first intermediate in the aqueous cleavage of the Ge-Ge bond of Ge(GeH3)3-GeH3 (a cluster model of germanium) by water, 3 further explicit waters, in pure water, direct path with no adduct; at this point: with the bond broken and a new group on the center | B3LYP-D4/C-PCM | d(Ge–Ge) for the bond to the leaving group: 4.177 Å | new Ge–O bond length: 1.871 Å | angle between the newly formed bond and the leaving-group bond: 50 degrees
amorphous In-Ga mixed oxide with a molar In-to-Ga ratio of 1:1, O atom (neighbours Ga at 1.82 Å (which has 4 O), In at 2.03 Å (6 O), In at 2.16 Å (6 O)), quenched sample no. 4, free of defects, convolved with a 1 eV broadening function, energies calibrated on the observed peak of ZnO | LAK with a full core hole on r2SCAN geometries (remark: such values missed their lab check; a learned potential made the glass) | leading-edge position of the O K-edge XAS at σ$_{abs}$ = 0.25 Mb: 531.98 eV | O K-edge XAS centroid (528–548 eV): 538.50 eV | O K-edge NEXAFS peak position (1st of 4): 533.7 eV | O K-edge absorption peak energy (2nd of 4 peaks): 537.2 eV | O K-edge XANES peak position (peak 3 of 4): 541.4 eV | energy position of peak 4 of 4 in the O K-edge X-ray absorption near-edge structure: 546.5 eV
clean (100)-oriented TiN surface, reaction MoO2Cl2 → MoO2Cl* + Cl* at a full inhibitor layer of pyridine (bound by pyridine → C5H4N* + ½ H2; 4.5 per nm²), less one molecule per cell,, supercell area 1.78 nm², p$_{gas}$ = 10 Pa | transition-state theory on rev-vdW-DF2//r2SCAN+rVV10 (remark: not checked against measurements; from a constrained structure, not a true saddle; the adsorbed precursor is ionized, so this holds only at about one per cell; the product can fall back, so it assumes a further step that takes 1 s; with estimated vibrations) | log10 of the site-normalized net reaction rate in s⁻¹ at 250 °C, with competing channels neglected: -0.4 | log10 of the site-normalized net reaction rate in s⁻¹ at 400 °C, with competing channels neglected: -3.5 | log10 of the site-normalized net reaction rate in s⁻¹ at 550 °C, with competing channels neglected: -5.4
ScNi2In (space group Fm-3m) | r2SCAN meta-GGA (remark: not checked against measurements) | area fraction of open FS sheets: 97 % | closed hole pocket share of the Fermi surface area: 3 %